Calculated properties

Cu1 F8 Na4 Pd1 in P-1, no. 2 by DFT-PBEsol (remark: doubtful: two programs disagree under PBEsol) -> calculated band gap 0.38 eV